CaSnS2 (P4/mmm) (+1.5% biaxial strain in the (001) plane) was studied in DFT-PBEsol, where its calculated band gap equals 0.00 eV.
Within DFT-PBEsol, AgCd2GaSe3S (Cm) is found to have a volume of 25.3 Å³ per atom.
Na$_{3}$Rb$_{5}$S$_{4}$ (No. 6) was studied in DFT (r2SCAN), where its energy of formation equals -1.21 eV per atom.
Within DFT (r2SCAN), fergusonite LaNbO4 (C2/c) (+2% biaxial strain in the (010) plane) is found to have an energy relative to the unstrained cell of 8.397 meV/atom and a mean in-plane stress, positive in tension of 4.647 GPa.